{"compound": "hexagonal Zr4C2SbS", "space_group": "P-6m2", "system": "Zr-site Sc (site 1 of 2), sublattice concentration 1/16", "method": "GGA-PBEsol", "substitution energy E_sub [eV]": 0.05}
{"compound": "CsRb3Br4F4", "space_group": "Amm2", "method": "HSE06", "enthalpy of formation [eV atom⁻¹]": -1.87}
{"compound": "A15 V3Sn", "space_group": "Pm-3n", "method": "GGA-PBEsol", "DOS near EF (about ±0.4 eV) [states/eV per atom]": 1.373}
{"compound": "monoclinic Ga4NP2As", "space_group": "Cm", "system": "N-site Si, sublattice concentration 1/4", "method": "LDA", "calculated energy separation between the highest filled and lowest empty states [eV]": 0.000}
{"compound": "monoclinic hafnium tantalum tungsten carbide (HfTa2WC4)", "space_group": "Cm", "method": "HSE06", "calculated E_gap [eV]": 0.00}
{"compound": "VMnFeGa", "space_group": "F-43m", "system": "Ni substituting for Mn, 1 in 8", "method": "PBEsol+DMFT", "largest lasting magnetic moment of any d shell in the paramagnetic regime [μ_B]": 0.860, "maximum equal-time d-shell moment [μ_B]": 2.068}
{"compound": "trigonal Hf2ZrC2N", "space_group": "P3m1", "system": "(11-20)-oriented surface, film thickness 4.9 Å", "method": "r²SCAN+SOC", "WF [eV]": 3.37}
{"compound": "cubic V-Ru compound V3Ru", "space_group": "Fm-3m", "system": "(110)-oriented surface, film thickness 10.4 Å", "method": "HSE06", "remark": "doubtful: it includes the strain energy of another functional's geometry", "surface energy per unit area [J m⁻²]": 3.13}
{"compound": "monoclinic Bi3PS3", "space_group": "P21/m", "system": "(010)-oriented surface, film thickness 4.1 Å", "method": "PBEsol+D3(BJ)", "electron affinity (EA) [eV]": 4.22}
{"compound": "tetragonal barium lanthanum titanium oxide (BaLaTi2O6)", "space_group": "P4/mmm", "method": "vdW-DF", "DOS near EF (about ±0.4 eV) [states/eV per atom]": 0.281}
{"compound": "Fe4Al3B2", "space_group": "P4/mmm", "system": "Si substituting for Al (next to 2 Al, 4 B and 8 Fe), 1 in 12", "method": "GGA-PBEsol", "DOS near EF (about ±0.4 eV) [states/eV per atom]": 0.497}
{"compound": "monoclinic ordered Cd0.8Zn0.2S0.2Te0.8", "space_group": "Cm", "system": "neutral Te vacancy defect (site 2 of 4), 30-atom supercell", "method": "r²SCAN", "average outward breathing displacement of the defect's nearest neighbours [Å]": -0.399, "max. displacement of host atoms [Å]": 0.843}
{"compound": "NiAs-type SnCu", "space_group": "P63/mmc", "system": "Sn-site Pd, sublattice concentration 1/16", "method": "r²SCAN", "substitution energy E_sub [eV]": 0.37}
{"compound": "gillardite (H6Cu3NiO6Cl2)", "system": "neutral O vacancy defect, 36-atom cell, μi = μi(pure element)", "method": "LDA", "remark": "doubtful: it includes the strain energy of another functional's geometry", "formation enthalpy [eV]": 3.69}
{"compound": "tetragonal Ti-Fe-Ga compound Ti3Fe4Ga", "space_group": "P4/mmm", "method": "HSE06", "DOS near EF (about ±0.2 eV) [states/eV per atom]": 0.274}
{"compound": "monoclinic BiIn3Sb2Te9", "space_group": "Cm", "system": "two-dimensional crystal, 2-layer slab", "method": "rVV10", "cleavage energy Ecl [J m⁻²]": 0.44}